In4BP2As3 (R3m, rhombohedral) was studied in DFT (PBEsol) (remark: without LO-TO splitting), where its highest phonon wavenumber at q = 0 (without LO–TO splitting) equals 608 cm^-1.
ZrCu2Te3 (C2/m, monoclinic) (at 8 GPa) was studied in DFT (r2SCAN) (remark: without LO-TO splitting), where its highest phonon wavenumber at q = 0 (without LO–TO splitting) equals 261 cm^-1.
Within hybrid DFT (HSE06), InGa2AlAs4 (Pmm2) (-0.8% biaxial strain in the (001) plane) (remark: without LO-TO splitting) is found to have a highest phonon wavenumber at q = 0 (without LO–TO splitting) of 380 cm^-1.
BiAl2SbTe4 (P2/m, monoclinic) (at 3 GPa) was studied in DFT-LDA (remark: without LO-TO splitting), where its highest phonon wavenumber at q = 0 (without LO–TO splitting) equals 270 cm^-1.
Within DFT (r2SCAN), Bi2SrO6 (P-31m, trigonal) (at 12 GPa) (remark: without LO-TO splitting) is found to have a highest phonon wavenumber at q = 0 (without LO–TO splitting) of 641 cm^-1.
WCd2MgO6 (R3, rhombohedral) (+3% shear strain between [0001] and [11-20]) was studied in DFT (r2SCAN) (remark: without LO-TO splitting), where its highest phonon wavenumber at q = 0 (without LO–TO splitting) equals 819 cm^-1.
Within hybrid DFT (HSE06), chalcopyrite CdSiAs2 (+1.5% shear strain between [110] and [001]) (remark: without LO-TO splitting) is found to have a highest phonon wavenumber at q = 0 (without LO–TO splitting) of 396 cm^-1.
Within DFT (PBEsol), Ag2GeS3 (Cmc21, orthorhombic) (remark: without LO-TO splitting) is found to have a highest phonon wavenumber at q = 0 (without LO–TO splitting) of 402 cm^-1.
Within DFT (PBEsol), PdPt3 (I4/mmm, tetragonal) (remark: without LO-TO splitting) is found to have a highest phonon wavenumber at q = 0 (without LO–TO splitting) of 209 cm^-1.
Within DFT (r2SCAN), NaO2Cl (C2/c, monoclinic) (+0.5% uniaxial strain along [001]) (remark: without LO-TO splitting) is found to have a highest phonon wavenumber at q = 0 (without LO–TO splitting) of 841 cm^-1.
Mo2BGa (P63/mmc, hexagonal) was studied in DFT (PBEsol) (remark: without LO-TO splitting), where its highest phonon wavenumber at q = 0 (without LO–TO splitting) equals 681 cm^-1.
Within PET-MAD-S 1.6 (machine-learned potential), cooperite (PtS) (remark: without LO-TO splitting) is found to have a highest phonon wavenumber at q = 0 (without LO–TO splitting) of 478 cm^-1.
Within DFT (PBEsol), GaLi2 (Cmcm, orthorhombic) (-1% uniaxial strain along [010]) (remark: without LO-TO splitting) is found to have a highest phonon wavenumber at q = 0 (without LO–TO splitting) of 424 cm^-1.
AlZn2AuTe4 (I-42m, tetragonal) was studied in HISS (remark: without LO-TO splitting), where its highest phonon wavenumber at q = 0 (without LO–TO splitting) equals 325 cm^-1.
Within DFT (r2SCAN), L12 Ir3Ti (Pm-3m, cubic) (+2% biaxial strain in the (111) plane) (remark: without LO-TO splitting) is found to have a highest phonon wavenumber at q = 0 (without LO–TO splitting) of 210 cm^-1.
Within BEEF-vdW, ZnAgPd2 (Fm-3m, cubic) (at 4 GPa) (remark: without LO-TO splitting) is found to have a highest phonon wavenumber at q = 0 (without LO–TO splitting) of 193 cm^-1.